Formula & Symmetry & Theory & Cell volume per atom [Å^3/atom] \\
\hline
Ta$_5$W$_4$ intermetallic & I4/mmm, no. 139 & r2SCAN & 16.9 \\
zinc gallium aluminum selenide (ZnGaAlSe$_4$) & I-4, no. 82 & r2SCAN & 24.2 \\
scheelite-type BaWO4 & I41/a & r2SCAN+rVV10 & 16.5 \\
SrPt$_2$Zn$_9$ intermetallic & I4$_1$/amd, no. 141 & r2SCAN & 16.3 \\
Y2Rh2Zn & Immm & r2SCAN & 19.8 \\
calcium tin rhenium oxide (Ca$_7$Sn$_{16}$ReO$_{32}$) & Cm, no. 8 & r2SCAN & 15.2 \\
lanthanum manganese antimonide (LaMnSb$_3$) & Pbcm, no. 57 & r2SCAN+rVV10 & 26.0 \\
bismuth indium sulfide (BiInS$_2$) & P2$_1$/c, no. 14 & HSE06 & 26.2 \\